compound  space group  system  method  remark  result  measured
Nb4Re  I4/m  -  r2SCAN meta-GGA  -  total magnetic moment per atom 0.00 μB/atom  -
FeVSi2O6  C2/c  -  r2SCAN+U  -  site magnetic moment (max.) 3.37 μB; μ_0M 0.00 T; energy of the lowest non-ferromagnetic order relative to the ferromagnetic state -85 meV per magnetic atom  -
SnGeO2F4(001) surface  P-1, #2  -  HSE06, as a correction to r2SCAN+rVV10  -  ionization energy (HSE06) 11.71 eV; HSE06 electron affinity 6.94 eV  -
Ti4CoBe3(0001) surface  R-3m, #166  -  r2SCAN meta-GGA  -  specific surface energy 2.47 J/m^2  -
ordered In0.25Ga0.75N  Pmn21, #31  -  r2SCAN meta-GGA  -  crystal density 6.38 g cm⁻³; energy above the convex hull of competing phases 18 meV/atom; E_coh per atom 4.23 eV atom⁻¹  -
ThNi3(010) surface  Cmcm, #63  ISPIN = 1  r2SCAN+rVV10  -  specific surface energy 1.03 J/m^2  -
Lu3Pd5(112) surface  Cmcm, #63  -  r2SCAN+rVV10  -  work function 3.60 eV  -
MgTi6Ru7  R-3, #148  -  r2SCAN meta-GGA  -  mean energy for a set of vacant lattice sites 3.05 eV  -
Rb5SnO3(021) surface  C2/m, #12  -  r2SCAN+rVV10  perhaps lowered by a distortion  specific surface energy 0.24 J/m^2  -
KNaGaAlF6  R3m, #160  -  r2SCAN meta-GGA  -  crystal density 3.37 g cm⁻³; energy above the convex hull of competing phases 86 meV/atom; E_coh per atom 4.49 eV atom⁻¹  -
RhSn4  P3121  -  r2SCAN meta-GGA  -  crystal density 8.23 g cm⁻³; energy above the convex hull of competing phases 25 meV/atom; E_coh per atom 3.92 eV atom⁻¹; total density of states (TDOS) at E_F 0.35 per eV per atom  -
LiSi2BO6  C2, #5  -  r2SCAN meta-GGA  -  shear modulus G 58 GPa; Young's modulus of elasticity 130 GPa  -
Rb4Sc15S21  Cm, #8  -  r2SCAN meta-GGA  -  compression modulus 44 GPa  -
magnesium pyrovanadate  P21/c, #14  -  r2SCAN meta-GGA  -  E_form -2.76 eV atom⁻¹  Mg2V2O7 (phase not stated): formation enthalpy = -2842.2 kJ/mol (298 K)
Ir2TiAl  I4/mmm, #139  -  r2SCAN meta-GGA  -  RMS Fermi velocity v_F,rms 3.60 10⁵ m/s; ω_p (E ∥ a) 4.46 eV; b-axis plasma energy ħω_p 4.46 eV; c-axis plasma frequency 1.69 eV  -
Ca3GaAs3  Pnma, #62  -  r2SCAN meta-GGA  -  cell volume per atom 24.6 Å³ per atom  -